{"formula": "GaAl3N2As2", "sg": "P3m1", "xc": "DFT (LDA)", "remark": "doubtful: it includes the strain energy of another functional's geometry", "ΔE_f [eV per atom]": -0.46}
{"formula": "Bi2AsN", "sg": "P4/mmm", "xc": "DFT (r2SCAN)", "remark": "without LO-TO splitting", "ω_max(Γ) [cm-1]": 132}